Compound; Space group; Theory; N(EF) [per eV per atom]
Zr₆FeNi; Amm2; r²SCAN; 1.02
ErPtAl; Pnma; r²SCAN; 0.41
MgPdCuAu; F-43m; r²SCAN; 0.33
La₂NiGa₆; Fm-3m; r²SCAN; 0.34
Pd₅Pt₆Sb; Immm; r²SCAN; 1.21
ScNiRu₂C; P4/mmm; r²SCAN; 0.25
TbB₁₂; Fm-3m; r²SCAN; 0.073
Sr2Ir4SbAs3; P-4m2; r²SCAN; 0.42
Eu2MgVO6; C2/m; r²SCAN; 0.94
cubic V₃Si; -; r²SCAN; 1.21
Sc₂Se; P6₃/mmc; r²SCAN; 0.72
Ni₂PtSe₄; Fd-3m; r²SCAN; 0.48
BaIrP; Cmce; r²SCAN; 0.34
CaAu10Zn2; Fmmm; r²SCAN; 0.27
Sr6Pd3Ag; P21/m; r²SCAN; 0.47
Sc₂CuAuC; P4/mmm; r²SCAN; 0.51
La₅Si₄; P4₁2₁2; r²SCAN; 0.71
HfTi₅C₃; C2/m; r²SCAN; 0.60
UZrRh₆; P4/mmm; r²SCAN; 0.66
MgAu₆Ga; P4/mmm; r²SCAN; 0.36
BiPtS; P2₁3; r²SCAN; 0.47
Hf₂Fe₂Al; Cmmm; r²SCAN; 0.57
Hf2V3Ga; R-3m; r²SCAN; 1.11
Ti₄V₄Mo₃; C2/m; r²SCAN; 1.07
La2YInC; P4/mmm; r²SCAN; 0.35
GdNi₂Ga₃; P6/mmm; r²SCAN; 0.48
BaAu₃Ga₂; Cmcm; r²SCAN; 0.47
Ba₃Fe₂Sn₇; Cmmm; r²SCAN; 0.55
Sc₅Pd₄Sn; P4/mmm; r²SCAN; 0.64
ZrGe2; Fddd; r²SCAN; 0.33
Y3Mg3PtCuAu; P-6; r²SCAN; 0.76
CoNiIr; C2/m; r²SCAN; 0.96